According to r2SCAN on r2SCAN+rVV10 geometries, a surface Mo atom (bonded to O and 10 Mo, and to I of the adsorbate; 1.1 Å below the adsorbate-free surface's top heavy atom) beside intact adsorbed SiH2I2 on O(2×1)/Mo(110) with threefold-hollow adsorption at θ_O = 0.5 (surface coverage 0.89 nm⁻²) (remark: at best metastable, as a reacted form is lower) has a ground-state q_Bader(Mo) of 0.39 e and a Bader charge on Mo in the core-hole state, including the charge of the hole of -0.04 e.